According to rev-vdW-DF2, O out-diffusion at Si-terminated ZrSi2(021) (c < a < b axes, O loading 4.9 atoms/nm² (3 per cell), one atom—the most weakly bound—moving from its preferred site 2.58–5.16 Å deep to its preferred site ≤ 2.58 Å deep, rest of the layer on the surface) (remark: not checked against measurements) has an overall barrier height excluding zero-point energy of 0.53 eV, a ZPE correction to the activation energy of -0.02 eV and a kinetic prefactor (300 °C) of 6.9e+12 s⁻¹.

At the ωB97M-V//ωB97X-D3(BJ) level, the gas-phase ligand exchange Ta(CH3)3Cl2 + SiH3N(CH3)2 → Ta(N(CH3)2)(CH3)2Cl2 + SiH3CH3 (remark: not checked against measurements) shows an activation enthalpy at 298 K relative to the separated reactants on the singlet surface of 79.9 kJ mol⁻¹.

According to HSE06, Be on Si's site in Si2CN4 (Aea2) has a zero-phonon line for electron capture in charge state -1 of 4.07 eV, a relaxation energy for electron capture in charge state -1 of 0.65 eV, a mean energy of the phonons coupled to electron capture by a center of charge -1 of 117 meV, a lower bound on the electron–phonon coupling strength (Huang–Rhys S) for electron capture at defect charge -1 of 5.5, a classical barrier for nonradiative electron capture in the -1 charge state of 4.54 eV and a free-to-bound emission peak (radiative electron capture, initial q = -1) of 3.43 eV.

According to rev-vdW-DF2, Cu(cyclo[CH2CH2CHCHCH2CHCHCH]) adsorbed on Al/Cu-terminated η2-CuAl(001) (axes b < c < a) (remark: this method missed its lab check) has an E_f [reference phases: Cu(s), CH4(g), H2(g)] of 7.89 eV.

According to r²SCAN+rVV10, chlorine ad-atom on a single freestanding sheet of 2H-phase WTe2 (remark: not checked against measurements) has a binding energy of the free neutral atom to the sheet (positive if bound) of 1.40 eV.

According to rev-vdW-DF2, the reaction HCOOH* → HCO* + OH* on Mo(321) precovered with 6.3 Br per nm² (1.11 nm² cell) (remark: this method missed its lab check on clean surfaces' barriers) has an energy barrier for the surface reaction from the adsorbed initial state of 0.23 eV, a reverse activation barrier from the separately adsorbed products of 1.80 eV and a change in apparent activation energy relative to the clean surface, both measured from the gas phase of 0.85 eV.

At the RPBE level, Co at the coincidence interface of Mo(110) with Ti(0001) (one solute atom per 1.05 nm², matched at 15:14 surface cells, rotated by 0.4°, Ti strained by 1.4% and -0.6%) (remark: the same calculation in r2SCAN missed its lab check; an idealized interface, with no sites tried inside the Ti; the partner has distorted; the host has moments that may be an artifact) shows a Rice-Wang change in cleavage work per impurity atom (negative when embrittling), impurity left on the Ti side of the cleaved interface of 0.92 eV.

According to PBEsol on HSE06 geometries, In on the P site (In_P) in zinc-blende indium(III) phosphide (charge 0, spin 1, about C3v symmetry, nucleus: In with 3 P at 2.53 to 2.56 Å and 1 In at 2.79 Å, 2.79 Å from the atom with the most spin, mean of 3 alike) (remark: the isotropic part lacks core polarization) has a ¹¹⁵In isotropic hyperfine constant of 267 MHz and a ¹¹⁵In anisotropic HF coupling A_aniso (A∥ = A_iso + 2A_aniso) of 40.0 MHz.